Computed values

crystal & symmetry & system & functional & ∠(Si–N–Si) [degrees] \\
\hline
Si$_2$N$_2$O & No. 36 & F$_{\mathrm{O}}$–N$_{\mathrm{O}}$ center, charge 0, Cs symmetry, atom: the defect's N, with 2 Si as neighbours & r2SCAN meta-GGA & 140 \\